At the r²SCAN+rVV10 level, a shorted capacitor of wurtzite Zn0.67Mg0.33O (0001) between C-ended TaC(111) electrodes (8 cation planes thick, ordered alloy with zigzag chains of the rarer cation, rock-salt TaC strained to fit the film, abrupt single-domain model) (remark: this method missed its lab check; a band edge is near the Fermi level in r2SCAN+rVV10, so carriers may spill into the film; includes any change in the interface's bonding) shows a change in the electron barrier on polarization switching (pointing away from the electrode minus toward it) of -1.95 eV and an effective screening length of -0.095 Å.
At the PBEsol on r²SCAN+rVV10 geometries level, an orthorhombic (Pca2_1) ZrO2(001) ferroelectric capacitor with W(110) electrodes at zero bias (8 cation planes thick, bcc W strained to fit the film, abrupt single-domain model, polarization counted from cubic fluorite, with 1/2 O added and 1/2 H added for each outermost cation at its top interface, at the top electrode) (remark: the same calculation in r2SCAN+rVV10 missed its lab check; includes any change in the interface's bonding) shows a change in the electron barrier on polarization switching (pointing away from the electrode minus toward it) of 0.05 eV.
According to LDA on r²SCAN+rVV10 geometries, an orthorhombic (Pca2_1) Hf0.5Zr0.5O2(001) ferroelectric capacitor with O-terminated IrO2(100) electrodes at zero bias (8 cation planes thick, ordered alloy, rutile IrO2 strained to fit the film, abrupt single-domain model, polarization counted from cubic fluorite, with 1/2 O removed and 1/2 F added for each outermost cation at its top interface, at the top electrode) (remark: the same calculation in r2SCAN+rVV10 missed its lab check; an electrode reconstructed; includes any change in the interface's bonding) has a change in the electron barrier on polarization switching (pointing away from the electrode minus toward it) of 0.81 eV.
According to RPBE on r²SCAN+rVV10 geometries, a slab of Pca2_1 ZrO2(001) in contact on both sides with the Ni face of short-circuited NiSi2(001) electrodes (film thickness 8 cation planes, fluorite-structured NiSi2 strained in-plane to match the film, atomically sharp interfaces, single-domain state, P measured from cubic fluorite) (remark: the same calculation in r2SCAN+rVV10 missed its lab check; the electrode is strained by up to 5.8%; includes any change in the interface's bonding) has a change in the electron barrier on polarization switching (pointing away from the electrode minus toward it) of -0.57 eV.
According to TASK on r²SCAN+rVV10 geometries, a shorted capacitor of polar (Pca21) Hf0.5Zr0.5O2 (001) between O-ended RuO2(100) electrodes (8 cation planes thick, ordered alloy, rutile RuO2 strained to fit the film, abrupt single-domain model, polarization counted from cubic fluorite, with 1/2 O added and 1/2 H added for each outermost cation at its top interface, at the top electrode) (remark: the same calculation in r2SCAN+rVV10 missed its lab check; sensitive to spin; includes any change in the interface's bonding) has a change in the electron barrier on polarization switching (pointing away from the electrode minus toward it) of -0.02 eV.
At the TASK on r²SCAN+rVV10 geometries level, a wurtzite Al0.75Y0.25N(0001) thin-film capacitor with its top and bottom Mo(110) electrodes shorted together (8-cation-plane film, ordering with zigzag chains of the rarer cation, bcc Mo electrodes strained to the film lattice, single-domain polarization) (remark: the same calculation in r2SCAN+rVV10 missed its lab check; the electrode is strained by up to 5.1%; an interface reacted; includes any change in the interface's bonding) shows a change in the electron barrier on polarization switching (pointing away from the electrode minus toward it) of -0.77 eV.
At the r²SCAN+rVV10 level, a shorted capacitor of polar (Pca21) HfO2 (001) between Mo(110) electrodes (8 cation planes thick, bcc Mo strained to fit the film, abrupt single-domain model, polarization counted from cubic fluorite, with 1/2 O added and 1/2 H added for each outermost cation at its top interface, at the bottom electrode) (remark: this method missed its lab check; includes any change in the interface's bonding) shows a change in the electron barrier on polarization switching (pointing away from the electrode minus toward it) of -0.50 eV and an effective screening length of -0.040 Å.
At the PBEsol with a finer k-mesh on r²SCAN+rVV10 geometries level, a short-circuited capacitor of wurtzite Al0.67Sc0.33N (0001) between a W(110) bottom electrode and an Al(111) top electrode (8 cation planes thick, ordered alloy with zigzag chains of the rarer cation, bcc W and fcc Al strained to fit the film, abrupt single-domain model, at the top electrode) (remark: the same calculation in r2SCAN+rVV10 missed its lab check; an electrode reconstructed; includes any change in the interface's bonding) shows a change in the electron barrier on polarization switching (pointing away from the electrode minus toward it) of -0.06 eV.
According to r²SCAN+rVV10, a shorted ZnO thin-film capacitor (wurtzite structure, (0001) orientation) with MoN(0001) electrodes terminated by molybdenum (8 cation planes thick, NiAs-type MoN strained to fit the film, single domain) (remark: this method missed its lab check; an interface reacted; a band edge is near the Fermi level in r2SCAN+rVV10, so carriers may spill into the film; includes any change in the interface's bonding) has a change in the electron barrier on polarization switching (pointing away from the electrode minus toward it) of 0.23 eV and an effective screening length of 0.012 Å.
According to LDA on r²SCAN+rVV10 geometries, a slab of Pca2_1 Hf0.5Zr0.5O2(001) in contact on both sides with the Si face of short-circuited CoSi2(001) electrodes (8 cation planes thick, ordered alloy, fluorite-type CoSi2 strained to fit the film, abrupt single-domain model, polarization counted from cubic fluorite, with 1/2 O removed and 1/2 F added for each outermost cation at its top interface, at the top electrode) (remark: the same calculation in r2SCAN+rVV10 missed its lab check; the electrode is strained by up to 5.1%; includes any change in the interface's bonding) has a change in the electron barrier on polarization switching (pointing away from the electrode minus toward it) of -0.62 eV.
According to r²SCAN+rVV10, a metal-ferroelectric-metal stack of (001)-oriented P4mm PbZr0.5Ti0.5O3 and Ni(001) electrodes at zero bias (thickness 17 cation planes, PbO termination, alloy modelled as an ordered structure, fcc Ni electrodes lattice-matched to the film, single-domain) (remark: this method missed its lab check; an interface reacted; includes any change in the interface's bonding) has a change in the electron barrier on polarization switching (pointing away from the electrode minus toward it) of 0.07 eV and an effective screening length of 0.004 Å.
At the RPBE on r²SCAN+rVV10 geometries level, an orthorhombic (Pca2_1) Hf0.5Zr0.5O2(111) ferroelectric capacitor with Ru(0001) electrodes at zero bias (6 cation planes thick, ordered alloy, hcp Ru strained to fit the film, abrupt single-domain model, polarization counted from cubic fluorite, with Ta in place of the metal of the electrode's first plane at its top interface, at the top electrode) (remark: the same calculation in r2SCAN+rVV10 missed its lab check; an electrode reconstructed; includes any change in the interface's bonding) shows a change in the electron barrier on polarization switching (pointing away from the electrode minus toward it) of 0.03 eV.
According to PBEsol on r²SCAN+rVV10 geometries, a shorted parallel-plate capacitor made of (0001)-oriented WZ Ga0.67Sc0.33N and (111)-oriented, silicon-terminated CoSi2 electrodes (8 cation planes, ordered alloy, rarer cation in zigzag chains, CoSi2 (fluorite structure) strained to fit, abrupt single-domain slab) (remark: the same calculation in r2SCAN+rVV10 missed its lab check; includes any change in the interface's bonding) has a change in the electron barrier on polarization switching (pointing away from the electrode minus toward it) of -0.56 eV.
According to TASK on r²SCAN+rVV10 geometries, a shorted capacitor of polar (Pca21) ZrO2 (001) between Mo(110) electrodes (8 cation planes thick, bcc Mo strained to fit the film, abrupt single-domain model, polarization counted from cubic fluorite, with 1/2 O removed and 1/2 F added for each outermost cation at its top interface, at the bottom electrode) (remark: the same calculation in r2SCAN+rVV10 missed its lab check; includes any change in the interface's bonding) has a change in the electron barrier on polarization switching (pointing away from the electrode minus toward it) of 0.04 eV.
At the TASK on r²SCAN+rVV10 geometries level, FE Hf0.5Zr0.5O2(111) (Pca2_1) between (111)-oriented platinum plates with no voltage across them (6 cation planes thick, ordered alloy, fcc Pt strained to fit the film, abrupt single-domain model, polarization counted from cubic fluorite, with 1 O added for each outermost cation at its top interface, at the top electrode) (remark: the same calculation in r2SCAN+rVV10 missed its lab check; an electrode reconstructed; includes any change in the interface's bonding) shows a change in the electron barrier on polarization switching (pointing away from the electrode minus toward it) of -0.34 eV.
According to TASK on r²SCAN+rVV10 geometries, a metal-ferroelectric-metal stack of (001)-oriented P4mm PbZr0.5Ti0.5O3 and Pd(001) electrodes at zero bias (thickness 17 cation planes, PbO termination, alloy modelled as an ordered structure, fcc Pd electrodes lattice-matched to the film, single-domain) (remark: the same calculation in r2SCAN+rVV10 missed its lab check; an interface reacted; includes any change in the interface's bonding) has a change in the electron barrier on polarization switching (pointing away from the electrode minus toward it) of -0.25 eV.